First-principles data

| crystal | case | method | remark | quadrupole coupling C_Q of ⁶⁷Zn [MHz] | field-gradient asymmetry η |
|---|---|---|---|---|---|
| amorphous GaZnO_x (Ga/Zn = 1/1) | Zn atom (bonded to 4 O; to 5 O without the defect; 2.26 Å from the defect) at an O vacancy (charge 0; the missing O was bonded to 2 Ga and 1 Zn; nearest metals Ga at 1.5 Å, Ga at 1.6 Å, Zn at 2.3 Å, Zn at 3.3 Å and Ga at 3.6 Å) | r2SCAN meta-GGA | such values missed their lab check; a learned potential made the glass | 22.1 | 0.65 |